{"formula": "YFe2B2", "sg": "I4/mmm", "xc": "r²SCAN", "permittivity at 633 nm (ε1)": 4.9, "permittivity at 633 nm (ε2)": 16}
{"formula": "Hg2Br3F", "sg": "C2/m, #12", "xc": "r2SCAN+rVV10", "field gradient Vzz (F) [×10²¹ V/m²]": 10.9, "field gradient's asymmetry (F)": 0.43}
{"formula": "Co3B", "sg": "Cmcm, #63", "xc": "r²SCAN", "shear modulus [GPa]": 108, "Young's modulus [GPa]": 281, "Poisson ratio": 0.31, "density [g/cm³]": 8.48, "hydrostatic bulk modulus [GPa]": 242, "universal anisotropy index": 0.68, "experiment": "Co3B (orthorhombic, Pnma): density = 8.13 g/cm³; Co3B (amorphous): Young's modulus = 176.5 GPa (293 K), Poisson's ratio = 0.34 (293 K)"}
{"formula": "Ba2Cu2S3", "sg": "C2/m, #12", "xc": "r2SCAN+rVV10", "electron effective mass [m_e]": 0.44}